Computed values

When IrNi₃GeSi₃ [Pm] is calculated with DFT-PBEsol, the lattice constant a is 5.230 Å, the lattice constant b is 3.384 Å, the lattice constant c is 5.784 Å and the β of the conventional cell is 90.35 °.
We ran B3LYP on MgCoO₂ [Pmn2₁] (remark: not the ground state) and found that its computed widest gap near the Fermi level is 3.133 eV, its computed gap between filled and empty levels is 3.133 eV and its largest spin moment on one atom is 2.486 μB.
We ran DFT-PBEsol on PdNi [R-3m] and found that its magnetic moment is 0.53 μB/atom.
We ran DFT-PBE on the (0 0 1) surface plane of TiAl₄ [Immm] (7.0 Å thick film) and found that its surface energy is 1.33 J/m2.